At the DFT-r2SCAN level, Na2CdSnSe2S2 [C2] shows a formation energy from the elements of -0.93 eV per atom.

According to DFT-r2SCAN, LiNi2Au9 [P-3m1] (remark: doubtful: the average over energy may be far from the value at the Fermi level itself, and can even change the other way) has a DOS within ~0.4 eV of EF of 0.586 states/eV per atom.

According to DFT-HSE06, Ba2LaTaO6 [R-3] (-1% biaxial strain in the (0001) plane) has a theoretical VBM–CBM gap of 4.93 eV.

According to SevenNet-l3i5 (machine-learned potential), CrCo5 [P-62m] has a bulk modulus B of 169 GPa.

At the PET-MAD-S 1.6 (machine-learned potential) level, ordered CGe0.5Si0.5 [P3m1] shows a formation energy from the elements of 0.71 eV per atom.

According to DFT-r2SCAN, NbRuP [F-43m] has a softest optical mode frequency at q = 0 (negative if unstable) of 245.2 1/cm, an average electronic part of the relative permittivity of 19.35, a directionally averaged lattice thermal conductivity κL at 300 K of 34.48 W/m·K, an isotopically pure lattice thermal conductivity κ_pure at 300 K, averaged over x, y and z of 36.57 W/m·K, a direction-averaged n(0) of 4.399 and an optical birefringence (extraordinary minus ordinary) of 0.000.

At the DFT-HSE06 level, Pb2CGe [R3m] shows a theoretical VBM–CBM gap of 0.00 eV.

According to DFT-r2SCAN, CdHgSe2 [Cm] has a shortest Cd nearest-neighbour distance of 2.655 angstrom and a longest Cd bond length in the first coordination shell of 2.663 angstrom.

At the DFT-r2SCAN level, SrBiBS4 [C2/m] (+2.4% biaxial strain in the (100) plane) shows a softest optical mode frequency at q = 0 (negative if unstable) of -33.04 1/cm, an average electronic part of the relative permittivity of 5.896 and a direction-averaged n(0) of 2.428.

At the RPA@r²SCAN level, BiSeCl [P3m1] shows a formation energy from the elements of -0.70 eV per atom.

According to DFT-r2SCAN, Sc4AuCu3 [P4/mmm] (on the lattice of Sc4AuZn3) has an average nearest-neighbor distance of 2.882 angstrom and a ⟨dNN⟩ (Cu site, 8-fold coordination) of 2.886 angstrom.

According to DFT-PBEsol, Pb3Zn2Te5 [I-4m2] (remark: without LO-TO splitting) has an ω_max(Γ) of 169 1/cm.

According to DFT-r2SCAN, Co2HfSi2 [I4/mmm] has a DOS within ~0.2 eV of EF of 0.428 states/eV per atom, a direction-averaged Drude plasma frequency of 4.509 eV, a Drude plasma frequency for light polarized in the basal plane of 3.759 eV, a free-carrier plasma energy in the c direction of 5.721 eV, a direction-averaged resistivity scaling figure of merit (ρ0λ) of 12.83 10⁻¹⁶ Ω m² and an in-plane ρλ product of 17.18 10⁻¹⁶ Ω m².

At the PET-OMat-S (machine-learned potential) level, Ir5RhCo4 [Amm2] shows a transverse wave speed cT in a polycrystalline solid of 3.072 km/s and a θD from elastic constants of 430.9 K.

According to vdW-DF-cx, ScZn3 [P6_3/mmc] has a DOS within ~0.2 eV of EF of 0.485 states/eV per atom.

At the DFT-PBEsol level, Mg2CdZnO4 [P-4m2] (+1% uniaxial strain along [001], other dimensions held) (remark: without LO-TO splitting) shows an ω_max(Γ) of 602 1/cm.